First-principles data

## As<sub>3</sub>Cu<sub>4</sub>La (space group #123)
r2SCAN results
mean Bader effective charge Q<sub>B</sub> of La: 1.60 e
mean Bader effective charge Q<sub>B</sub> of Cu: 0.21 e
mean Bader effective charge Q<sub>B</sub> of As: -0.81 e